Calculated properties

single Ru atom adsorbed on Cu(110) at a biaxial strain of −3%
functional: transition-state theory on RPBE with r2SCAN+rVV10's prefactor
remark: not checked against measurements; the adatom is metastable, as it's lower once it enters or rearranges the surface
single-path hopping rate in the second most favourable direction at 25 °C: 5.8e-18 s⁻¹
single-path hopping rate in the second most favourable direction at 100 °C: 6.1e-12 s⁻¹
single-path hopping rate in the second most favourable direction at 250 °C: 4.4e-05 s⁻¹
single-path hopping rate in the second most favourable direction at 400 °C: 0.28 s⁻¹

single Ag adatom on Si(100)-(2×1):H (1 H per Si dimer atom)
functional: transition-state theory on HSE06//r2SCAN+rVV10 with r2SCAN+rVV10's prefactor
remark: the same calculation in r2SCAN+rVV10 missed its lab check on barriers; it lies within the top layers, so is no ordinary adatom
single-path hopping rate in the second most favourable direction at 25 °C: 9000 s⁻¹
single-path hopping rate in the second most favourable direction at 100 °C: 400000 s⁻¹
single-path hopping rate in the second most favourable direction at 250 °C: 3.1e+07 s⁻¹
single-path hopping rate in the second most favourable direction at 400 °C: 3.4e+08 s⁻¹